1. GdAuIn (P-62m): r2SCAN quadrupole coupling size (In) 107 MHz, highest NQR line (In) 17.8 MHz
2. Bi₆In₁₂Mg (R3̄m): r²SCAN+rVV10 quadrupole coupling size (Bi) 378 MHz, highest NQR line (Bi) 62.4 MHz
3. B₂BaO₆Pt (R3̄): r2SCAN quadrupole coupling size (B) 2.68 MHz, highest NQR line (B) 1.34 MHz, field gradient Vzz (O) 11.2 ×10²¹ V/m², field gradient's asymmetry (O) 0.66, quadrupole coupling size (O) 6.91 MHz, highest NQR line (O) 1.94 MHz
4. ScHfAg (C2/m): r2SCAN quadrupole coupling size (Hf) 1157 MHz, highest NQR line (Hf) 247 MHz, field gradient Vzz (Ag) -3.60 ×10²¹ V/m², field gradient's asymmetry (Ag) 0.18
5. AlH₆MgRb (Imma): r2SCAN quadrupole coupling size (Mg) 5.28 MHz, highest NQR line (Mg) 1.54 MHz, field gradient Vzz (Al) 1.56 ×10²¹ V/m², field gradient's asymmetry (Al) 0.02, quadrupole coupling size (Al) 5.54 MHz, highest NQR line (Al) 1.66 MHz
6. Ca2Ag3Zn4 (Fmmm): r2SCAN quadrupole coupling size (Zn) 9.10 MHz, highest NQR line (Zn) 2.52 MHz
7. Br₂H₄NRb (I4₁/amd): r2SCAN quadrupole coupling size (N) 0.130 MHz, highest NQR line (N) 0.098 MHz, field gradient Vzz (H) 3.15 ×10²¹ V/m², field gradient's asymmetry (H) 0.03, quadrupole coupling size (H) 0.217 MHz, highest NQR line (H) 0.165 MHz
8. Ag₄Al₂Mg (R3̄m): r2SCAN quadrupole coupling size (Al) 4.15 MHz, highest NQR line (Al) 1.25 MHz